Computed values

1. RbAuPb3 (space group I4mm, no. 107): r2SCAN+rVV10 A({001})/A_total from the Wulff construction 4.3 %
2. Ag2ZnGeS4 (space group I-42m): r2SCAN+rVV10 A({001})/A_total from the Wulff construction 7.6 %
3. CuAlTe2 (space group I-42d, no. 122): r²SCAN A({001})/A_total from the Wulff construction 0.0 %
4. Zr2Ir (space group I4/mcm, no. 140): r²SCAN A({001})/A_total from the Wulff construction 4 %
5. In2BiAs (space group P-4m2, no. 115): r2SCAN+rVV10 A({001})/A_total from the Wulff construction 0.8 %
6. HfAg (space group P4/nmm, no. 129): r²SCAN A({001})/A_total from the Wulff construction 20.1 %
7. MgCdSn2P4 (space group I-4, no. 82): r2SCAN+rVV10 A({001})/A_total from the Wulff construction 2.7 %
8. Ag2MgSiS4 (space group I-42m, no. 121): r2SCAN+rVV10 (remark: with most of the surface rearranged) A({001})/A_total from the Wulff construction 20 %
9. TaSe4 (space group P4/mcc, no. 124): r2SCAN+rVV10 A({001})/A_total from the Wulff construction 0.0 %
10. In4As3Te (space group I-42m, no. 121): r2SCAN+rVV10 A({001})/A_total from the Wulff construction 0.3 %
11. Nb3Sb (space group I-42m, no. 121): r²SCAN A({001})/A_total from the Wulff construction 3.5 %
12. YTa3C4 (space group R-3m, no. 166), face: (0 0 1): r²SCAN A({001})/A_total from the Wulff construction 0.0 %
13. Gd3Y5O12 (space group R-3), face: (0 0 1): r²SCAN A({001})/A_total from the Wulff construction 25 %
14. AgCd2GaTe4 (space group I-42m, no. 121): r2SCAN+rVV10 A({001})/A_total from the Wulff construction 3.8 %
15. Sr2NiTaO6 (space group I4/m, no. 87), face: (0 0 1): r²SCAN A({001})/A_total from the Wulff construction 3 %
16. Mg2Rh (space group I4/mmm): r2SCAN+rVV10 A({001})/A_total from the Wulff construction 39 %